Computed values

SnGe3C10 [R3m, No. 160] by HSE06 -> average DOS within approximately ±0.4 eV of the Fermi level 0.062 states/eV per atom
Al2B6P2Sb5As [Cm, No. 8] by r2SCAN -> average DOS within approximately ±0.4 eV of the Fermi level 0.096 states/eV per atom
TaNb10 [C2/m, No. 12], at 5 GPa by PBEsol -> average DOS within approximately ±0.4 eV of the Fermi level 1.345 states/eV per atom
Nb2CoIrNi8 [P-4m2, No. 115] by PBEsol (remark: doubtful: two programs disagree under PBEsol) -> average DOS within approximately ±0.4 eV of the Fermi level 1.092 states/eV per atom
MgAg2SiTeSe3 [Cc, No. 9] by LAK -> average DOS within approximately ±0.4 eV of the Fermi level 0.364 states/eV per atom
Zr2W3TiC6 [P4mm], on the lattice of Ta2W3TiC6 by SG4 -> average DOS within approximately ±0.4 eV of the Fermi level 0.350 states/eV per atom
C10H8Br2F2Sb2Ni [P-1, No. 2] by r2SCAN+rVV10 -> average DOS within approximately ±0.4 eV of the Fermi level 0.060 states/eV per atom, electron spin polarization in an energy window around EF -64.68 %, largest local spin magnetic moment μ_spin 1.147 Bohr magnetons
AgFe2SbTe4 [Aem2, No. 39] by PBEsol (remark: not the ground state) -> average DOS within approximately ±0.4 eV of the Fermi level 0.950 states/eV per atom, electron spin polarization in an energy window around EF -46.86 %, largest local spin magnetic moment μ_spin 2.550 Bohr magnetons, E − E(I-42m ordering) -7.138 meV/atom
Si3C2Ge [Cm, No. 8], +1.5% biaxial strain in the (001) plane by r2SCAN -> average DOS within approximately ±0.4 eV of the Fermi level 0.123 states/eV per atom
CoAgAu5 [R3m, No. 160], spins alternating (11-20) planes by v2-sregTM -> average DOS within approximately ±0.4 eV of the Fermi level 0.439 states/eV per atom, largest local spin magnetic moment μ_spin 1.944 Bohr magnetons
Hf4CoP [P4/mcc, No. 124], -0.75% uniaxial strain along [001] by PBEsol -> average DOS within approximately ±0.4 eV of the Fermi level 0.900 states/eV per atom, tension-positive uniaxial stress -1.407 GPa
HfTi2PdNi3P4 [Pm, No. 6] by SCAN -> average DOS within approximately ±0.4 eV of the Fermi level 0.335 states/eV per atom
VSn4 [I-42m, No. 121] by LDA -> average DOS within approximately ±0.4 eV of the Fermi level 0.733 states/eV per atom
FeCoPd4Ni10 [C2/m, No. 12], -1% uniaxial strain along [010] by HSE03 -> average DOS within approximately ±0.4 eV of the Fermi level 0.400 states/eV per atom, electron spin polarization in an energy window around EF -47.01 %, largest local spin magnetic moment μ_spin 3.355 Bohr magnetons
V2Sn3S3Se7 [P3m1], on the lattice of V2Pt3S3Se7 by v2-sregTM -> average DOS within approximately ±0.4 eV of the Fermi level 0.413 states/eV per atom, electron spin polarization in an energy window around EF 70.90 %, largest local spin magnetic moment μ_spin 1.452 Bohr magnetons
Cs2KPb2Cl8 [P-1] by r2SCAN (remark: doubtful: the average over energy may be far from the value at the Fermi level itself, and can even change the other way) -> average DOS within approximately ±0.4 eV of the Fermi level 0.272 states/eV per atom
Ga3Al3N4Sb2 [P3m1, No. 156] by LDA -> average DOS within approximately ±0.4 eV of the Fermi level 0.200 states/eV per atom
Nb3Si5C8 [P3m1, No. 156], at 8 GPa by LAK -> average DOS within approximately ±0.4 eV of the Fermi level 0.311 states/eV per atom
quadruple perovskite YCr4Cu3O12 by optB88-vdW -> average DOS within approximately ±0.4 eV of the Fermi level 0.479 states/eV per atom, electron spin polarization in an energy window around EF 57.38 %, largest local spin magnetic moment μ_spin 1.968 Bohr magnetons
Mn3GeSn2 [P6/mmm], spins alternating (0001) planes by TPSS -> average DOS within approximately ±0.4 eV of the Fermi level 0.749 states/eV per atom, largest local spin magnetic moment μ_spin 2.334 Bohr magnetons, energy relative to the FM-initialized state 17.29 meV per Mn atom
Pt3ZnPbSb [Amm2, No. 38] by r2SCAN -> average DOS within approximately ±0.4 eV of the Fermi level 0.347 states/eV per atom
Cu2HfTe3 [P2_1/m, No. 11] by rVV10 -> average DOS within approximately ±0.4 eV of the Fermi level 0.154 states/eV per atom, GH 13.74 GPa, Young's modulus (Voigt–Reuss–Hill average) 35.59 GPa, polycrystalline Poisson's ratio ν (Hill average) 0.295
OsGaO4 [P2_1/c, No. 14] by vdW-DF-cx -> average DOS within approximately ±0.4 eV of the Fermi level 0.554 states/eV per atom
TiS2 [Pa-3, No. 205] by GFN1-xTB (tight binding) -> average DOS within approximately ±0.4 eV of the Fermi level 1.791 states/eV per atom, GH 63.07 GPa, Young's modulus (Voigt–Reuss–Hill average) 155.1 GPa, relative energy (octahedral 1T polymorph taken as zero) -98.51 meV/atom, polycrystalline Poisson's ratio ν (Hill average) 0.230, aggregate compressional wave velocity VP 6.922 km/s
CuGe2SSe2 [P3m1] by r2SCAN -> average DOS within approximately ±0.4 eV of the Fermi level 0.323 states/eV per atom
Ta2TiGe3C6 [P3m1, No. 156] by WC -> average DOS within approximately ±0.4 eV of the Fermi level 0.303 states/eV per atom
TaV2Rh3Ni6 [C2/m] by r2SCAN -> average DOS within approximately ±0.4 eV of the Fermi level 0.843 states/eV per atom
CuInSe2 [Cmmm, No. 65], P2/m order with 67% unlike pairs by PBEsol -> average DOS within approximately ±0.4 eV of the Fermi level 0.378 states/eV per atom
W2Re2S5Te3 [P3m1, No. 156], -2% biaxial strain in the (0001) plane by HSE06+D3(BJ) -> average DOS within approximately ±0.4 eV of the Fermi level 0.249 states/eV per atom
RuRh2In3 [I4/mmm, No. 139] by r2SCAN+rVV10 -> average DOS within approximately ±0.4 eV of the Fermi level 0.302 states/eV per atom
YW4Cu3O12 [Im-3, No. 204] by PBEsol -> average DOS within approximately ±0.4 eV of the Fermi level 0.474 states/eV per atom, GH 41.06 GPa, Young's modulus (Voigt–Reuss–Hill average) 116.1 GPa, second-order elastic constant C11 422.7 GPa, second-order elastic constant C12 125.1 GPa, second-order elastic constant C44 10.30 GPa
Sc5Hf3O8 [R-3m] by r2SCAN -> average DOS within approximately ±0.4 eV of the Fermi level 0.396 states/eV per atom